Simulation summary

[DFT-PBEsol] AlBNP in Pmm2, -3% (010) biaxial strain, out-of-plane dimension fixed: density of states within about 0.2 eV of the Fermi level = 0.159 states/eV per atom, mean Fermi velocity = 8.744 10⁵ m/s, energy relative to the unstrained cell = 22.62 meV/atom, mean in-plane stress, positive in tension = -11.57 GPa
[HSE03] TiNb5 in Cmmm, at 7.5 GPa: density of states within about 0.2 eV of the Fermi level = 1.189 states/eV per atom
[r2SCAN+SOC] HfCo3 in Pm-3m, constrained to the HfIr3 lattice: density of states within about 0.2 eV of the Fermi level = 0.721 states/eV per atom, largest spin moment on one atom = 1.331 μB, largest orbital moment on one atom, in size = 0.069 μB
[DFT-r2SCAN] TiRu2In in Fm-3m: density of states within about 0.2 eV of the Fermi level = 0.937 states/eV per atom, mean Fermi velocity = 2.902 10⁵ m/s, Drude plasma energy (mean over directions) = 4.077 eV, resistivity times mean free path, ρλ (mean over directions) = 10.36 10⁻¹⁶ Ω m²
[DFT (LDA)] TiW2NbC4 in Pmm2: density of states within about 0.2 eV of the Fermi level = 0.375 states/eV per atom
[TASK] SnVAsO6 in P312 (remark: not the ground state): density of states within about 0.2 eV of the Fermi level = 0.193 states/eV per atom, spin polarisation near the Fermi level = 98.38 %, largest spin moment on one atom = 1.879 μB
[AM05] δ′-dititanium nitride, +2% equibiaxial strain in (001): density of states within about 0.2 eV of the Fermi level = 0.473 states/eV per atom
[AM05] In4RhCu in I422: density of states within about 0.2 eV of the Fermi level = 0.414 states/eV per atom